Calculated properties

Calculations on cleavage along a (111) plane doped with Nb at Co sites in cobalt disilicide (Fm3̄m, cubic) (CaF2-type structure, Nb areal density 2.05 nm⁻² or 1 per 4 in-plane primitive cells, neutral supercell, cut between layers spaced 1.53 Å, Si outermost on both faces) with RPBE on rescaled r2SCAN geometries (remark: not checked against measurements) yield a change in unrelaxed cleavage energy per Nb atom with respect to the pristine crystal of -0.34 eV, a σ_max of the rigid traction–separation curve (estimated at the r²SCAN peak position) of 24.4 GPa and a relative change in peak traction compared with the pure crystal, estimated at the r2SCAN peak opening of -3.1 %.